First-principles data

Task: estimate the rev-vdW-DF2 result for AlH3(N(CH3)3) adsorbed on Al/Ni-terminated NiAl(110) precovered with 3.0 (EtCp) per nm² (1.64 nm² cell).
Answer: shortest bond from adsorbate Al to surface Ni 2.42 Å, shortest bond from adsorbate Al to surface Al 2.86 Å, shortest bond from adsorbate H to surface Ni 1.56 Å, Al-N bond length within the adsorbate 2.13 Å, longest C-N bond length within the adsorbate 1.49 Å and longest Al-H bond length within the adsorbate 1.83 Å